First-principles data

Calculations on CHCHCHCH/Mo(110) with rev-vdW-DF2 (remark: this method missed its lab check) yield a reaction energy of formation from gaseous CH4 and gaseous H2 of 2.23 eV. Calculations on AlH(CH3)2Cl adsorbed on Al-terminated Al3Ti(110) with rev-vdW-DF2 (remark: this method missed its lab check) yield a formation energy w.r.t. Al(s) + CH4(g) + HCl(g) + H2(g) of -1.24 eV. With r2SCAN+rVV10//rev-vdW-DF2, we obtain for Ta((CH3)3CNH2)N adsorbed on N-terminated ε-TaN(10-11) (remark: the same calculation in rev-vdW-DF2 missed its lab check) a formation energy w.r.t. Ta(s) + CH4(g) + NH3(g) + H2(g) of 0.57 eV. With RPBE//rev-vdW-DF2, we obtain for HfN adsorbed on Hf/N-terminated HfN(100) (remark: the same calculation in rev-vdW-DF2 missed its lab check; the program warned about an electronic state) a formation energy referenced to solid Hf and gas-phase NH3 and H2 of 0.78 eV. Calculations on an interstitial O2 molecule in amorphous In2O3 (at a site beside a void where it rests at charge 0 as a triplet O2 molecule, with O bonded to no metal, and O bonded to no metal, Fermi level at the conduction band minimum, against O2 gas) with HSE06 (relaxed in HSE06) (remark: a learned potential made the glass; not checked against measurements, and a related check on crystals missed; without dispersion; one site in one model) yield an E_f (q = 0) of 0.87 eV and an E_f (q = -1) of 0.51 eV. With r2SCAN+rVV10//rev-vdW-DF2, we obtain for adsorbed CHNH2 on Ni/Si-terminated NiSi(111) (remark: the same calculation in rev-vdW-DF2 missed its lab check) an energy of formation from CH4(g), NH3(g) and H2(g) of 0.34 eV. Calculations on N on O's site in amorphous InGaZnO4 (at an O site originally bonded to Ga at 1.88 Å, Zn at 2.06 Å, Ga at 2.15 Å, In at 2.18 Å, Fermi level at the conduction band minimum, against ½N2 and ½O2) with HISS (remark: a learned potential made the glass; not checked against measurements, and a related check on crystals missed; a single hole may be bound too weakly; one site in one model; may include the glass's own relaxation) yield an E_f (q = 0) of 4.65 eV. With r2SCAN+rVV10//rev-vdW-DF2, we obtain for SiH3(ads) on the mixed Sc–Si termination of ScSi(010) (unit cell edges c < a < b) (remark: the same calculation in rev-vdW-DF2 missed its lab check) a reaction energy of formation from gaseous SiH4 and gaseous H2 of -1.01 eV. With DFT-HSE06, we obtain for H interstitial near the amorphous Al2O3/amorphous InGaZnO4 interface (4.5 Å into the amorphous InGaZnO4 from interface 1, bonded to 1 O at charge +1, bonded to 1 Ga at charge -1, Fermi level at the VBM of amorphous InGaZnO4, against H2 molecules) (remark: one site in one model; its depth differs with its charge; not checked against measurements) an E_f (q = +1) of -3.25 eV. Calculations on CHCHCHCHC adsorbed on Ir(111) with r2SCAN+rVV10//rev-vdW-DF2 (remark: the same calculation in rev-vdW-DF2 missed its lab check) yield a reaction energy of formation from gaseous CH4 and gaseous H2 of 4.36 eV. With r2SCAN+rVV10//rev-vdW-DF2, we obtain for adsorbed Ti(HBr)(NH)Br2 on N/Ti-terminated TiN(100) (remark: the same calculation in rev-vdW-DF2 missed its lab check; some starts fell apart, so it may be short-lived) a formation energy w.r.t. Ti(s) + HBr(g) + NH3(g) + H2(g) of -6.26 eV. Calculations on chlorine substituting for oxygen in amorphous indium gallium zinc oxide (In:Ga:Zn = 1:3:2) (at an O site originally bonded to Ga at 1.85 Å, In at 2.06 Å, In at 2.12 Å, Zn at 2.47 Å, Fermi level at the conduction band minimum, against ½Cl2 and ½O2) with HISS (remark: a learned potential made the glass; not checked against measurements; one site in one model; includes a lasting rearrangement of the glass) yield an E_f (q = -1) of 2.22 eV. With optB88-vdW//rev-vdW-DF2, we obtain for atomic hydrogen adsorbed on rhodium (111) with boron preadsorbed at 23.5 atoms/nm² (1.57 nm² cell) (remark: the same calculation in rev-vdW-DF2 missed its lab check on clean surfaces; the layer has a lower arrangement that the search missed; the search may have missed a lower arrangement of the layer) a formation energy referenced to gas-phase H2 of -0.64 eV. With r2SCAN+rVV10//rev-vdW-DF2, we obtain for CI adsorbed on Ru(0001) (remark: the same calculation in rev-vdW-DF2 missed its lab check) an energy of formation from CH4(g), HI(g) and H2(g) of 0.48 eV. With RPBE//rev-vdW-DF2, we obtain for surface-bound SiC on PtSi (011) in the b < a < c axis setting, Si-terminated (remark: the same calculation in rev-vdW-DF2 missed its lab check) an energy of formation from CH4(g), SiH4(g) and H2(g) of 3.21 eV. Calculations on fluorine substituting for oxygen in amorphous indium gallium zinc oxide (In:Ga:Zn = 3:2:1) (at an O site originally bonded to Ga at 1.88 Å, Zn at 1.98 Å, In at 2.36 Å, In at 2.58 Å, Fermi level at the conduction band minimum, against ½F2 and ½O2) with HSE06 (relaxed in HSE06) (remark: a learned potential made the glass; not checked against measurements; one site in one model; includes a lasting rearrangement of the glass) yield an E_f (q = -1) of 0.35 eV. Calculations on substitutional N on the O site in amorphous In-Ga-O (In:Ga = 1:2) (at an O site originally bonded to Ga at 1.85 Å, In at 2.12 Å, In at 2.19 Å, Ga at 2.21 Å, Fermi level at the conduction band minimum, against ½N2 and ½O2) with DD-PBE0 (remark: a learned potential made the glass; not checked against measurements, and a related check on crystals missed; a single hole may be bound too weakly; one site in one model; a lower form of another sort isn't counted) yield an E_f (q = 0) of 5.75 eV. Calculations on an O vacancy holding one H in amorphous In-Zn oxide (In:Zn = 1:3) (mean over 10 sites with 1 In + 3 Zn around the site, Fermi level at the conduction band minimum, against ½O2 and ½H2) with DFT-HSE06 (remark: a learned potential made the glass; not checked against measurements; some of its traps are shallow in r2SCAN, and may ionise in a larger cell) yield an E_f (q = -1) of 4.83 eV. Calculations on an O vacancy holding one H in amorphous In-Zn oxide (In:Zn = 1:1) (mean over sites, Fermi level at the conduction band minimum, against ½O2 and ½H2) with HISS (remark: a learned potential made the glass; not checked against measurements) yield an E_f (q = +1) of 3.20 eV. With DFT-HSE06, we obtain for substitutional Cl on the O site in amorphous Ga-Zn-O (Ga:Zn = 1:5) (at an O site originally bonded to Zn at 1.82 Å, Zn at 2.05 Å, Zn at 2.12 Å, Zn at 2.18 Å, Fermi level at the conduction band minimum, against ½Cl2 and ½O2) (remark: a learned potential made the glass; not checked against measurements; one site in one model; in a larger cell the conduction band may take its electrons) an E_f (q = -1) of 1.75 eV. With DFT-r2SCAN, we obtain for substitutional Cl on the O site in amorphous Ga-Zn-O (Ga:Zn = 2:1) (at an O site originally bonded to Ga at 1.84 Å, Ga at 1.88 Å, Zn at 1.96 Å, Fermi level at the conduction band minimum, against ½Cl2 and ½O2) (remark: a learned potential made the glass; not checked against measurements; one site in one model; includes a lasting rearrangement of the glass) an E_f (q = -1) of 2.99 eV. Calculations on Al(CH3CH(CH2)CH3)2 adsorbed on Al/Sc-terminated Al3Sc(111) with rev-vdW-DF2 (remark: this method missed its lab check) yield a formation energy referenced to solid Al and gas-phase CH4 and H2 of 3.76 eV. Calculations on surface-bound SiCl2N(C(CH3)(NCH(CH3)2))(CH(CH3)2) on the Si-terminated (111) facet of NiSi2 with r2SCAN+rVV10//rev-vdW-DF2 (remark: the same calculation in rev-vdW-DF2 missed its lab check) yield a formation energy relative to CH4(g), NH3(g), SiH4(g), HCl(g) and H2(g) of 4.24 eV. With RPBE//rev-vdW-DF2, we obtain for Cl-precovered (10.3 atoms/nm²), Si-terminated C54-TiSi2(111) with adsorbed SiH3SiH2SiH2 (1.36 nm² cell) (remark: the same calculation in rev-vdW-DF2 missed its lab check on clean surfaces; the surface itself rearranges; the layer rearranges into a lower form than its reference; the layer has a lower arrangement that the search missed; may include a further rebuilding of the surface) a reaction energy of formation from gaseous SiH4 and gaseous H2 of 1.60 eV and a change in adsorption energy relative to the clean surface (positive = weaker binding) of 1.17 eV. With optB88-vdW//rev-vdW-DF2, we obtain for Ni(CH3NC(CH3)NCH2)(Me-amd) adsorbed on Al/Ni-terminated NiAl(110) (Me-amd: N,N'-dimethylacetamidinate) (remark: the same calculation in rev-vdW-DF2 missed its lab check) a formation energy w.r.t. Ni(s) + CH4(g) + NH3(g) + H2(g) of 7.43 eV. Calculations on interstitial F in amorphous In-Zn oxide (In:Zn = 5:1) (at a site where it rests at charge -1 as a fluoride ion, with F bonded to In at 2.16 Å, In at 2.40 Å, In at 2.47 Å, In at 2.50 Å, Fermi level at the conduction band minimum, against ½F2) with HISS (remark: a learned potential made the glass; not checked against measurements; one site in one model) yield an E_f (q = -1) of -2.86 eV. With r2SCAN+rVV10//rev-vdW-DF2, we obtain for AlH(acac) adsorbed on Al/Rh-terminated RhAl(110) (acac: acetylacetonate) (remark: the same calculation in rev-vdW-DF2 missed its lab check) a formation energy w.r.t. Al(s) + CH4(g) + H2O(g) + H2(g) of 1.81 eV. Calculations on SiO2/Si(110) interface with a nearby oxygen vacancy (2.6 Å into the amorphous SiO2 from interface 2, at a site bonded to 2 Si, Fermi level at the VBM of Si, against O2 molecules) with HISS (remark: one site in one model; probably a metastable form; not checked against measurements) yield an E_f (q = +2) of 5.96 eV and an E_f (q = +1) of 6.85 eV. Calculations on Al(CH3CH(CH2)CH3)(EtCp) adsorbed on Al-terminated RuAl(100) with r2SCAN+rVV10//rev-vdW-DF2 (remark: the same calculation in rev-vdW-DF2 missed its lab check) yield a formation energy referenced to solid Al and gas-phase CH4 and H2 of 9.50 eV. Calculations on near-interface oxygen vacancy in a-HfO2/a-InGaZn4O7 (2.9 Å into the amorphous InGaZn4O7 from interface 2, at a site bonded to 1 Ga + 3 Zn, Fermi level at the VBM of amorphous InGaZn4O7, against O2 molecules) with HISS (remark: one site in one model; not checked against measurements) yield an E_f (q = +1) of 0.76 eV and an E_f (q = 0) of 4.15 eV. Calculations on CH3NH adsorbed on Si-terminated hexagonal MoSi2(10-11) with r2SCAN+rVV10//rev-vdW-DF2 (remark: the same calculation in rev-vdW-DF2 missed its lab check) yield an energy of formation from CH4(g), NH3(g) and H2(g) of -0.38 eV. Calculations on an oxygen vacancy near the a-SiO2/β-Ga2O3(-201) interface (1.4 Å into the amorphous SiO2 from interface 1, at a site bonded to 2 Si, Fermi level at the VBM of β-Ga2O3, against O2 molecules) with HISS (remark: one site in one model; not checked against measurements) yield an E_f (q = +1) of 2.94 eV and an E_f (q = 0) of 6.16 eV.